Calculated properties

Calculations on CdZn3 (space group No. 221) with MACE-MPA-0 (machine-learned potential) yield an atomic volume of 17 Å^3/atom.
Calculations on RhTiLiSi (space group No. 216) with r2SCAN yield a unit-cell edge length a of 5.940 Å, a crystal density of 5.887 g/cm^3 and an average nearest-neighbour interatomic distance of 2.572 Å.
With r2SCAN+D3(BJ)-ATM, we obtain for CsRbGeBr4 (space group I4mm) (+2% biaxial strain in the (110) plane, other dimensions held) a calculated bandgap energy of 1.4 eV.
Calculations on Li2KRbSe2 (space group No. 99) (+3% biaxial strain in the (110) plane) with LDA yield a calculated direct band gap of 2.285 eV.
With GW (G₀W₀@r2SCAN), we obtain for tetradymite-type Bi2Te2Se (space group R-3m) (+1.5% uniaxial strain along [1-100]) a calculated direct band gap of 0.591 eV. In the lab, unstrained Bi2Te2Se (R-3m) shows a band gap of 0.29 eV (maximum of Bi2Te3-Bi2Se3 alloy series, near this composition).
With WC, we obtain for Au4Rh5 (space group No. 139) an electronic density of states near the Fermi level (within about 0.4 eV) of 1.534 states/eV per atom.
With PBEsol, we obtain for BiMg2Ag3O6 (space group No. 12) (remark: without LO-TO splitting) a highest phonon wavenumber at q = 0 (without LO–TO splitting) of 591 cm-1.
With MACE-MPA-0 (machine-learned potential), we obtain for Sc2Si2Se7 (space group No. 12) (remark: without LO-TO splitting) a highest phonon wavenumber at q = 0 (without LO–TO splitting) of 318 cm-1.
Calculations on Sn2Ge3 (space group No. 44) with HSE06 yield a calculated bandgap energy of 0.0 eV.
Calculations on B2AsSb (space group No. 115) (-0.75% uniaxial strain along [001]) with PBEsol yield an atomic volume of 16 Å^3/atom.
With PBEsol, we obtain for BeRb3KP2 (space group No. 160) an aggregate compressional wave velocity VP of 3.313 km s⁻¹, a vt (polycrystal) of 1.783 km s⁻¹ and a θD from the mean sound velocity of 182.9 K.
Calculations on CdSnS2 (space group No. 5) (on the lattice of SnHgS2) with B1WC yield a calculated bandgap energy of 1.2 eV.
Calculations on AgAlTe2 (space group R-3m) with HSE06 yield a calculated bandgap energy of 0.8 eV. Experiment gives AgAlTe2 (chalcopyrite, I-42d) a band gap of 2.27 eV (300 K).
Calculations on ScGeS (space group No. 129) with PBEsol yield an elastic constant C33 of 172.2 GPa, an elastic constant C44 of 37.39 GPa, a Voigt-Reuss-Hill Poisson ratio ν_VRH of 0.238, an aggregate compressional wave velocity VP of 6.089 km s⁻¹, a vt (polycrystal) of 3.570 km s⁻¹ and a θD from the mean sound velocity of 453.3 K.
With r2SCAN, we obtain for Co4Pt3Ni (space group No. 21) (remark: without LO-TO splitting) a highest phonon wavenumber at q = 0 (without LO–TO splitting) of 243 cm-1.
Calculations on AlAg2MgBa (space group No. 119) with HISS (remark: without LO-TO splitting) yield a highest phonon wavenumber at q = 0 (without LO–TO splitting) of 213 cm-1.